Compound	Symmetry	Case	experimental value	Functional	Remark	Bulk modulus [GPa]
CoWAs2	P6_3/mmc, No. 194	-	-	DFT-PBEsol	-	202
P2Ir2O7	Fd-3m, No. 227	-	-	MACE-MPA-0 (machine-learned potential)	-	193
ordered Zn0.5Cd0.5Te	P-4m2, No. 115	-	-	MACE-MPA-0 (machine-learned potential)	-	40
AlPSe	P2_1/m, No. 11	-	-	rev-vdW-DF2	-	22
VRu3	Pm-3m, No. 221	-	-	DFT-r2SCAN	-	300
SmAuO2	R-3m, No. 166	-	-	MACE-MPA-0 (machine-learned potential)	-	105
Ru3Pt2Ni	C2/m, No. 12	-	-	DFT-PBEsol	-	305
CsCl-type YPd	-	-	-	PET-MAD-S 1.6 (machine-learned potential)	-	80
AuCu2Mg	I-4m2, No. 119	-	-	DFT-PBEsol	-	123
VNi4Si5	P3m1	-	-	MACE-MPA-0 (machine-learned potential)	-	156
CrRu3	Pm-3m, No. 221	constrained to the CrCo3 lattice	-	MACE-MPA-0 (machine-learned potential)	-	792
Ta3Co3Al2	R32, No. 155	-	-	MACE-MPA-0 (machine-learned potential)	-	205
LiCa2AgP2	P-6m2	-	-	DFT-r2SCAN	-	61
MgHf2B6	P6/mmm, No. 191	-	-	DFT-PBEsol	-	227
Mn5PdCo6	Cmmm	-	-	MACE-MPA-0 (machine-learned potential)	-	166
Cd4Cu3	I4/mmm, No. 139	-	-	DFT-PBEsol	-	94
ordered Hf0.5Zr0.5Fe2	F-43m, No. 216	-	-	DFT-r2SCAN	-	143
Ta2TiCo9	R3m	-	-	EAM (force field)	-	194
Li3AgSc4Se8	P-3m1, No. 164	constrained to the Li3AgLu4Se8 lattice	-	PET-OMAD-S (machine-learned potential)	-	38
InGaWO6	P-31c, No. 163	-	-	PET-OMat-S+D3(BJ) (machine-learned potential)	-	162
CuGa2PSe2	I-4m2, No. 119	-	-	DFT-PBEsol	-	75
NiCd3	Pm-3m	-	-	PET-OMat-S (machine-learned potential)	-	91
Ru11Si5	Pm-3m, No. 221	-	-	MACE-MPA-0 (machine-learned potential)	doubtful: the cell is unstable against strain in DFT	276
Cd3Zn8	C2/m, No. 12	-	-	PET-OMat-S (machine-learned potential)	-	52
Pb4CdS2Se3	R-3m	on the lattice of Pb4MgS2Se3	-	PET-OMat-S (machine-learned potential)	-	56
seifertite (silica)	Pbcn, No. 60	-	SiO2 (amorphous, silica glass): bulk modulus = 37 GPa	DFT-r2SCAN	-	329
H8Ni3P2O12	P21/c	-	-	DFT-PBEsol	-	93
HfFePtSi2	I-4m2, No. 119	constrained to the HfFeNiSi2 lattice	-	PET-OMat-S (machine-learned potential)	-	279
FeAsO4	C2	-	-	PET-OMat-S (machine-learned potential)	-	16
Hf3C2N	P-3m1	-	-	PET-OMat-S (machine-learned potential)	-	242
Pt3ZrO	Pm-3m, No. 221	-	-	DFT-PBEsol	-	202
RhPd3Cu4	I4/mmm, No. 139	-	-	MACE-MPA-0 (machine-learned potential)	-	143